Calculated properties

Cu(111) slab with adsorbed atomic N
functional: rev-vdW-DF2
shortest adsorbate-to-substrate N–Cu bond distance: 1.83 Å